DFT results

We ran PET-OMat-S (machine-learned potential) on Ag₅CoAl₄ (P4/mmm, no. 123) and found that its lowest optical phonon frequency at Γ (imaginary shown as negative) is 39.56 1/cm.

When K4PdP2 (R-3m) is calculated with PET-OMat-S (machine-learned potential), the lowest optical phonon frequency at Γ (imaginary shown as negative) is 60.15 1/cm.

We ran PET-OMat-S (machine-learned potential) on Co3Ga2Sn2 (R-3m) and found that its lowest optical phonon frequency at Γ (imaginary shown as negative) is 88.01 1/cm.

We ran PBEsol on Mn₄Co₃Ni (I4/mmm, no. 139) and found that its lowest optical phonon frequency at Γ (imaginary shown as negative) is 197.3 1/cm.

When ordered Rb₀.₅Li₀.₅AgSe (C2/m, no. 12) is calculated with r²SCAN+D3(BJ)-ATM, the lowest optical phonon frequency at Γ (imaginary shown as negative) is 32.26 1/cm, the mean electronic dielectric constant ε∞ is 4.299 and the long-wavelength refractive index n∞ averaged over polarisation directions is 2.074.

When CsIn₂P (I4₁/amd, no. 141) is calculated with MACE-MPA-0 (machine-learned potential), the lowest optical phonon frequency at Γ (imaginary shown as negative) is -135.8 1/cm.

When rutile nickel fluoride is calculated with WC, the lowest optical phonon frequency at Γ (imaginary shown as negative) is -28.02 1/cm.

When ordered InBr₀.₈I₀.₂ (C2/m, no. 12) is calculated with PET-MAD-S 1.6 (machine-learned potential), the lowest optical phonon frequency at Γ (imaginary shown as negative) is 22.32 1/cm.

When Sr₃RhC₃P₂N (Pm, no. 6) is calculated with SevenNet-l3i5 (machine-learned potential), the lowest optical phonon frequency at Γ (imaginary shown as negative) is 39.74 1/cm.

When Ca3Ag3SbP2 (P-6) is calculated with PET-MAD-S 1.6 (machine-learned potential), the lowest optical phonon frequency at Γ (imaginary shown as negative) is 64.69 1/cm.

When Ca₂PI (P3m1, no. 156) is calculated with PET-OMat-S+D3(BJ) (machine-learned potential), the lowest optical phonon frequency at Γ (imaginary shown as negative) is 58.89 1/cm.

We ran HSE06 on W3Co2Al3 (P-62m) and found that its lowest optical phonon frequency at Γ (imaginary shown as negative) is 77.01 1/cm.